DFT results

[PET-MAD-S 1.6 (machine-learned potential)] monoclinic Mg₆Pd₈SbAs [P2/m], biaxially strained by +0.5% in the (001) plane: strain energy per atom = 0.446 meV atom⁻¹, average in-plane stress (tensile positive) = 0.904 GPa
[DFT (r2SCAN)] Ag2AuSb4 [C2/m], +1% biaxial strain in the (001) plane, other dimensions held: strain energy per atom = 2.117 meV atom⁻¹, average in-plane stress (tensile positive) = 1.352 GPa
[CHGNet 0.3.0 (machine-learned potential)] monoclinic barium lanthanum tantalum oxide (Ba₂LaTaO₆) [C2/m], +1% strain along the [100] axis, no transverse cell relaxation: strain energy per atom = 0.835 meV atom⁻¹, uniaxial stress σ (positive in tension) = 1.632 GPa
[PET-OMat-S (machine-learned potential)] ZrTaNi2Ge4 [P4mm], +2.4% shear strain between [001] and [100]: strain energy per atom = 2.492 meV atom⁻¹, τ = 2.142 GPa
[EAM (force field)] NiAg8 [I4/mmm], +4.5% shear strain between [001] and [100]: strain energy per atom = 5.551 meV atom⁻¹, τ = 2.379 GPa
[SCAN+rVV10] tetragonal CaTiIrAl intermetallic [P4/nmm], biaxially strained by -1% in the (110) plane: strain energy per atom = 2.700 meV atom⁻¹, average in-plane stress (tensile positive) = -2.383 GPa
[PET-OMat-S (machine-learned potential)] monoclinic TiMo₄Al intermetallic [C2/m], under uniaxial strain of -0.75% in the [001] direction: strain energy per atom = 0.654 meV atom⁻¹, uniaxial stress σ (positive in tension) = -1.780 GPa
[DFT-PBEsol] monoclinic barium tin sulfide (Ba₅SnS₆) [C2/m], biaxially strained by +1.5% in the (100) plane: strain energy per atom = 2.762 meV atom⁻¹, average in-plane stress (tensile positive) = 1.002 GPa
[DFT-PBEsol] rhombohedral ordered Cd₀.₅Zn₀.₅Te [R3m], biaxially strained by -3% in the (0001) plane: strain energy per atom = 15.49 meV atom⁻¹, average in-plane stress (tensile positive) = -2.696 GPa
[DFT (r2SCAN)] wurtzite-derived BeSiN₂, under uniaxial strain of -0.8% in the [010] direction: strain energy per atom = 0.819 meV atom⁻¹, uniaxial stress σ (positive in tension) = -3.655 GPa
[SevenNet-0+D3(BJ) (machine-learned potential)] B2S2O9 [C2], +0.5% biaxial strain in the (001) plane: strain energy per atom = 0.248 meV atom⁻¹, average in-plane stress (tensile positive) = 0.724 GPa
[MACE-MPA-0 (machine-learned potential)] monoclinic Cu₃AsS₃Se [Cm], biaxially strained by -1.5% in the (010) plane: strain energy per atom = 2.772 meV atom⁻¹, average in-plane stress (tensile positive) = -1.531 GPa
[PET-OMat-S (machine-learned potential)] rhombohedral LuSF [R3̄m], [0001]–[112̄0] shear strain: +1.12%: strain energy per atom = 0.192 meV atom⁻¹, τ = 0.305 GPa
[DFT-PBEsol] monoclinic Cs₂K₂Zn₄Sb₃P [Cm], under uniaxial strain of +2.4% in the [001] direction: strain energy per atom = 3.769 meV atom⁻¹, uniaxial stress σ (positive in tension) = 1.626 GPa
[hybrid DFT (HSE06)] rhombohedral Ti₂NbCo₆Ni₃ intermetallic [R3m], biaxially strained by +1% in the (112̄0) plane: strain energy per atom = 3.179 meV atom⁻¹, average in-plane stress (tensile positive) = 4.416 GPa
[PET-OMat-S (machine-learned potential)] rhombohedral titanium telluride (Ti₃Te₄) [R3̄], biaxially strained by +2% in the (0001) plane: strain energy per atom = 3.019 meV atom⁻¹, average in-plane stress (tensile positive) = 0.801 GPa